Q: What does HISS give for a missing In atom near the HfO$_{2}$/InAs(001) interface, In-terminated on the InAs side (interface 2: lower cation-terminated InAs(001) against HfO$_{2}$, depth in InAs: 1.0 Å, nearest neighbors of site: 2 As + 2 O) (remark: one site in one model; one charge is only metastable; the defect moves or rebonds away from this site; includes a wider rearrangement of the stack; the same calculation in HSE06 missed its lab check)?
A: The (-1/-2) charge transition level above the VBM of InAs is 1.70 eV and the (-1/-3) charge transition level above the VBM of InAs is 1.26 eV.

Q: What does hybrid DFT (HSE06) give for an O vacancy near the interface of Al2O3 on In-terminated InAs(001) (0.2 Å into the InAs from interface 2, the lower cation-terminated (001) face of InAs against Al2O3, at a site bonded to 1 Al + 2 In) (remark: one site in one model; one charge is only metastable; includes a wider rearrangement of the stack; not converged with the cell's size; an unsure charge correction; this method missed its lab check)?
A: The (+2/0) charge transition level above the VBM of InAs is 1.42 eV, the (+2/0) charge transition level below the CBM of InAs is -1.18 eV, the Fermi level above the amorphous Al$_{2}$O$_{3}$ VBM at which charge states +2 and 0 have equal formation energy is 3.25 eV and the separation between the amorphous Al$_{2}$O$_{3}$ conduction-band edge and the +2/0 trap level, E$_{C}$ − E$_{t}$ is 2.18 eV.